First-principles data

DFT (r2SCAN) run on amorphous phase of InGaZnO₄ (3 K/ps quench), O atom (bonded to 1 Ga and 2 Zn; 3.08 Å from the defect) at an O vacancy (charge 0; the missing O was bonded to 1 In, 1 Ga and 2 Zn; nearest metals Ga at 1.7 Å, Zn at 1.7 Å, In at 2.6 Å, Zn at 2.8 Å and Ga at 3.7 Å) (remark: such values missed their lab check; a learned potential made the glass) finished: ¹⁷O NMR quadrupolar coupling parameter C_Q = 4.64 MHz, asymmetry parameter η of the electric field gradient tensor = 0.75